According to PET-OMat-S (machine-learned potential), Hg5MgS3Se3 (P3m1) has a heat of formation of -0.3 eV atom⁻¹. According to PBEsol, ferroelectric LiTaO3 has a heat of formation of -2.8 eV atom⁻¹. In experiments on LiTaO3 (R3c), the formation enthalpy is -1419.2 kJ/mol (hexagonal, 298 K). According to r2SCAN, CrMoP8 (C2) has a heat of formation of -0.3 eV atom⁻¹. At the LDA level, WMn2Al (P4/mmm) (remark: doubtful) shows a heat of formation of -0.2 eV atom⁻¹.